HSE predicts that In$_4$PAs$_2$Sb [Pmm2, #25] has a calculated minimum vertical band gap of 0.233 eV.